DFT results

monoclinic Pt3Si by GGA-PBEsol -> V/N 14.6 Å³ per atom
RbAg2Se2 (I4/mmm) by r²SCAN -> V/N 26.3 Å³ per atom
Pt7CaBa16O24 (Amm2) by HSE -> V/N 17.7 Å³ per atom
AlPdTe2 (P2/m) by r²SCAN+rVV10 -> V/N 25.9 Å³ per atom